Compound & Space group & Method & Remark & Mixing energy relative to CaPd$_2$Sn and CaPd$_2$Pb in the R$\bar{3}$m structure [meV/atom] \\
\hline
intermetallic Ca$_3$Pd$_6$Sn$_2$Pb & No. 12 & DFT (LDA) & doubtful: it includes the strain energy of another functional's geometry & 10.78 \\